K₃ScV₂O₈ in P3̄m1
functional: r2SCAN meta-GGA
self-trapped electron level depth: 1.73 eV
self-trapping energy of the electron polaron: 0.60 eV

KSmMo₂O₈ in I4̄
functional: r2SCAN meta-GGA
self-trapped electron level depth: 1.59 eV
self-trapping energy of the electron polaron: 0.67 eV
depth of the small electron polaron state localised on molybdenum: 1.59 eV

thallium(I) molybdate in C2
functional: r2SCAN meta-GGA
self-trapped electron level depth: 1.71 eV
self-trapping energy of the electron polaron: 0.60 eV
depth of the small electron polaron state localised on molybdenum: 1.71 eV